DFT results

[GGA-PBEsol] TlCaSbBr3Cl3 (P1): calculated energy band gap = 2.74 eV
[GGA-PBEsol] BiAgSrBa (F-43m), (111) biaxial strain, ε = +3% (remark: without LO-TO splitting): highest-frequency Γ mode without LO–TO splitting = 102 cm⁻¹
[HSE] ordered Mg0.25Cd0.75Te (P-43m): calculated energy band gap = 1.92 eV
[r2SCAN+SOC] ZnRhHf4 (P4/mmm), (001) biaxial strain, ε = +3%: density of states within about 0.2 eV of the Fermi energy = 0.574 states/eV per atom, total energy per atom referenced to zero strain = 20.52 meV/atom, average of the two in-plane principal stresses (tension taken as positive) = 5.671 GPa
[GGA-PBEsol] MoNb2Hf (P4/mmm): lowest ω_opt(Γ) (< 0 if imaginary) = 103.4 cm⁻¹
[r²SCAN] AlGa3NSb3 (Cm): atomic volume = 23.6 A^3/atom
[GGA-PBEsol] ordered Ta2.5Nb0.5N5 (Amm2): calculated energy band gap = 1.07 eV
[r²SCAN] Sn2MgO5 (Cmcm) (remark: without LO-TO splitting): highest-frequency Γ mode without LO–TO splitting = 754 cm⁻¹
[HSE12s] Al3CuLa2 (Cm): density of states within about 0.2 eV of the Fermi energy = 0.388 states/eV per atom
[PET-OMat-S (machine-learned potential)] AlCuBe2Te4 (I-42m): ΔEf = -0.35 eV/atom
[HSE] K4H3F (I4/mmm): calculated direct band gap = 4.783 eV
[r²SCAN] CuAgSb (F-43m): ΔEf = 0.04 eV/atom
[PET-OMat-S (machine-learned potential)] V2TaCN2 (Cm) (remark: without LO-TO splitting): highest-frequency Γ mode without LO–TO splitting = 719 cm⁻¹
[r²SCAN] Cu4TiAgPt4 (Pmmm), at 5 GPa: lattice parameter a = 2.797 Å, unit-cell edge length b = 3.540 Å, lattice constant c = 13.80 Å, mass density = 14.47 g cm⁻³, mean nearest-neighbour distance = 2.633 Å, distance from platinum to the closest atom in its first coordination shell = 2.612 Å
[MACE-MPA-0 (machine-learned potential)] Cu2CaSiSe4 (I-42m): atomic volume = 23.2 A^3/atom
[MACE-MPA-0 (machine-learned potential)] Zn3Ge3P3SbAs2 (Cm): ΔEf = -0.16 eV/atom